First-principles data

Formula & Symmetry & System & Method & Remark & Result \\
\hline
orthorhombic SrPb2Zr3F18 & Immm, No. 71 & - & DFT-PBEsol & - & formation energy -3.4 eV/atom \\
tetragonal ordered Mg0.6Hg0.4Se & I-4m2, No. 119 & (100) surface, 6.4 Å thin film & DFT (r2SCAN) & - & calculated minimum vertical band gap 1.367 eV \\
MgYNiCu & F-43m & (110) surface, 9.2 Å film & r2SCAN+rVV10 & doubtful: the k-mesh, or the interpolation on it, may be too coarse & D(E) averaged from about 0.2 eV below to about 0.2 eV above EF 0.708 states/eV per atom \\
B11 TiAu & - & As at the Au position (As_Au), substituted fraction x = 1/16 & hybrid DFT (HSE06) & - & D(E) averaged from about 0.4 eV below to about 0.4 eV above EF 0.360 states/eV per atom \\
tetragonal La3CuN3 & P4/mmm, No. 123 & neutral N vacancy defect (v_N) (next to 1 Cu), cell size N_atoms = 28 & DFT-PBEsol & - & D(E) averaged from about 0.4 eV below to about 0.4 eV above EF 0.289 states/eV per atom \\
rhombohedral CaScSe2 & R-3m, No. 166 & (11-20) surface, 5.9 Å thin film & DFT-PBEsol & - & D(E) averaged from about 0.2 eV below to about 0.2 eV above EF 0.572 states/eV per atom \\
rhombohedral Ba6Mg7 & R-3m, No. 166 & neutral Ba vacancy defect (v_Ba) (14-fold site), cell size N_atoms = 26 & DFT (r2SCAN) & - & D(E) averaged from about 0.4 eV below to about 0.4 eV above EF 0.962 states/eV per atom \\
monoclinic InGaAl8N4P6 & Cm, No. 8 & - & hybrid DFT (HSE06) & - & calculated band-gap energy 0.4 eV \\
tetragonal Ti2Pd2Ag & P4/mbm, No. 127 & (100) surface, 14.8 Å thin film & hybrid DFT (HSE06) & - & calculated band-gap energy 0.0 eV \\
tetragonal FeCo2Ni2 & I4mm, No. 107 & (110) surface, 7.0 Å thin film & DFT-PBEsol & - & average nearest-neighbor distance 2.399 Å; slab thickness d between the centres of the outermost atoms 5.268 Å; shortest interatomic contact 2.364 Å \\
orthorhombic CsRbMgCdSb2 & Pmm2, No. 25 & - & MACE-MPA-0 (machine-learned potential) & - & cell volume per atom 37 Å^3/atom \\
monoclinic Sc4PSe2S & P2/m, No. 10 & neutral Se vacancy defect (v_Se) (site 2 of 2), pure-element reservoirs, 32-atom supercell & PET-MAD-S 1.6 (machine-learned potential) & - & E_f 4.0 eV \\
tetragonal Nb8Rh & I4/mmm, No. 139 & neutral Nb vacancy defect (v_Nb) (next to 13 Nb and 1 Rh), in the rhodium-rich limit, using a cell of 27 atoms & DFT-PBEsol & - & E_f 3.1 eV \\
triclinic V2OF4 & P-1, No. 2 & - & hybrid DFT (HSE06) & - & calculated max. energy gap near EF 2.743 eV; calculated energy of the lowest unoccupied state relative to the highest occupied state 2.743 eV \\
Pd3In & Pm-3m & Au substituting for In, 1 in 8 & HSE12s & - & D(E) averaged from about 0.4 eV below to about 0.4 eV above EF 0.473 states/eV per atom \\
YScSn & P4/nmm & (100) surface, 10.9 Å film & DFT-PBEsol & - & D(E) averaged from about 0.2 eV below to about 0.2 eV above EF 1.333 states/eV per atom \\
La4N2SSe2 & C2/m & (010) surface, 8.0 Å film & PET-OMat-S (machine-learned potential) & - & surface energy γ 0.8 J/m^2 \\
rhombohedral Hf3ZrCN2 & R3m, No. 160 & - & DFT (LDA) & doubtful: it includes the strain energy of another functional's geometry & formation energy -1.6 eV/atom \\
PbGeI4 & C2/m & Al substituting for Pb, 25% Al & hybrid DFT (HSE06) & - & calculated max. energy gap near EF 1.411 eV; calculated energy of the lowest unoccupied state relative to the highest occupied state 0.809 eV; total magnetic moment per cell 1 μ_B; max. atomic spin moment ms 0.283 μ_B \\
cubic MgHfCuZn & F-43m, No. 216 & - & MACE-MPA-0 (machine-learned potential) & - & lowest optical phonon frequency at Γ (imaginary shown as negative) 107.9 1/cm \\
triclinic MgHgZn2Te3Se & P1, No. 1 & - & DFT-PBEsol & - & cell volume per atom 29 Å^3/atom \\
orthorhombic Pb3Zr2TiO9 & Amm2, No. 38 & - & hybrid DFT (HSE06) & - & calculated max. energy gap near EF 3.800 eV; calculated energy of the lowest unoccupied state relative to the highest occupied state 3.800 eV \\
tetragonal MnFe2Pt2Ni & P4/mmm, No. 123 & Ag at the Fe position (Ag_Fe) (site 3 of 3), substituted fraction x = 1/16 & r2SCAN+rVV10 & not the ground state; doubtful: it includes the strain energy of another functional's geometry & ΔE_sub 1.1 eV \\
orthorhombic Fe3PtPdNi7 & Pmm2, No. 25 & neutral Pd on the Fe site (Pd_Fe) (next to 10 Ni and 2 Pt), cell size N_atoms = 48 & BEEF-vdW & - & D(E) averaged from about 0.4 eV below to about 0.4 eV above EF 0.900 states/eV per atom; spin polarization near the Fermi level -59.79 %; total magnetic moment per cell 53.28 μ_B; max. atomic spin moment ms 3.018 μ_B \\
orthorhombic Mg2PN3 & Cmc21, No. 36 & Au at the P position (Au_P), substituted fraction x = 1/6 & DFT-PBEsol & - & total magnetic moment per cell 1.986 μ_B; max. atomic spin moment ms 0.449 μ_B \\
rhombohedral In3Te & R-3m, No. 166 & (11-20) surface, 8.2 Å thin film & DFT-PBEsol & - & E_vac − EF 4.0 eV \\
A15 Cr3Si & - & Sn at the Si position (Sn_Si), substituted fraction x = 1/8 & PET-MAD-S 1.6 (machine-learned potential) & - & ΔE_sub 3.1 eV \\
monoclinic RuNiGeSi & P21, No. 4 & - & DFT-PBEsol & - & D(E) averaged from about 0.2 eV below to about 0.2 eV above EF 0.217 states/eV per atom \\
tetragonal AgSnBi & I4mm, No. 107 & - & DFT (LDA) & - & D(E) averaged from about 0.2 eV below to about 0.2 eV above EF 0.469 states/eV per atom \\
cubic RuPtZnAl & F-43m, No. 216 & - & PBEsol+DMFT & - & largest screened d-shell local moment in the paramagnetic phase 0.079 μ_B; largest instantaneous d-electron local moment 1.361 μ_B; quasiparticle mass renormalisation 1.128 \\
tetragonal Rh3CoAl4 & P4/mmm, No. 123 & Pb at the Al position (Pb_Al) (8-fold site), substituted fraction x = 1/16 & DFT (r2SCAN) & doubtful & total magnetic moment per cell 3.004 μ_B \\
rhombohedral MgHfAs2 & R3m, No. 160 & (11-20) surface, 9.5 Å thin film & r2SCAN+SOC & - & E_vac − EF 4.5 eV \\